Computed values

crystal & system & functional & remark & result \\
\hline
clean Ta(110) surface & surface Ta atom (bonded to H and 10 Ta; level with the adsorbate-free surface's top heavy atom; one of 3 alike) beside reacted GeH4 (split into GeH (on Ta) and 3 × H (on Ta)), adsorbed at a surface density of 0.81 × 10¹⁴ per cm² & PBEsol ΔSCF on r2SCAN+rVV10 geometries & its lab check passed, but had no case like this; other products may be lower & Ta 4f7/2 core-level binding energy relative to EF (calibrated against one experimental peak) 21.86 eV; tantalum 4f7/2 core-electron binding energy shift (ΔCEBE) from the same level in the substrate 0.29 eV \\
bare θ-TaN(0001), ending in Ta & surface Ta atom (bonded to 3 N, and to Cl and Mo of the adsorbate; 0.1 Å above the adsorbate-free surface's top heavy atom) beside reacted MoCl5 (split into Cl2Mo (on Ta) and 3 × Cl (on Ta)), adsorbed at a surface density of 1.12 × 10¹⁴ per cm² & RPBE ΔSCF on r2SCAN+rVV10 geometries & its lab check passed, but had no case like this; the surface is metastable, as it has a lower form; its calibration, in a metal, may not carry over; other products may be lower & Ta 4f7/2 core-level binding energy relative to EF (calibrated against one experimental peak) 22.81 eV \\